Calculated properties

[LAK on r²SCAN geometries] InGaZnO4 in a low-density amorphous state at 5.53 g/cm³, O atom (bonded to 1 In, 1 Ga and 1 Zn; 2.66 Å from the defect) at an O vacancy holding one H (charge -1; as H on metal; the missing O was bonded to 2 In, 1 Ga and 1 Zn; nearest metals Zn at 1.9 Å, Ga at 2.0 Å, In at 2.6 Å, In at 2.8 Å and Ga at 3.2 Å) (remark: such values missed their lab check; a learned potential made the glass; metals trap two of the electrons, and in HSE06 such forms are almost never as stable as charge +1): ¹⁷O quadrupolar coupling constant C_Q = 5.44 MHz
[HSE06 on r²SCAN geometries] amorphous In-Ga-Zn oxide (In:Ga:Zn = 3:1:1), O atom (bonded to 2 In, 1 Ga and 1 Zn; 3.13 Å from the defect) at an O vacancy holding one H (charge +1; as H on metal; the missing O was bonded to 2 In and 1 Zn; nearest metals In at 1.8 Å, Zn at 1.9 Å, In at 2.1 Å, In at 3.3 Å and Zn at 3.4 Å) (remark: such values missed their lab check; a learned potential made the glass; includes a lasting rearrangement of the glass): ¹⁷O quadrupolar coupling constant C_Q = -2.47 MHz